compound; space group; system; method; remark; result
indium monochloride; Cmcm; (1 0 0) facet, film thickness 8.6 Å; rSCAN; -; ionisation energy 5.36 eV
Ge₄InBiSb₂Te₁₀; Pm; -; AM05; doubtful: it includes the strain energy of another functional's geometry; formation energy per atom -0.07 eV atom⁻¹
K₂PdO₂; Immm; (0 1 0) facet, film thickness 5.3 Å; DFT (r2SCAN); -; E_vac − E_CBM 1.19 eV
PtNiSiGe; P2₁; (1 0 0) facet, film thickness 10.8 Å; PW91; -; workfunction 4.69 eV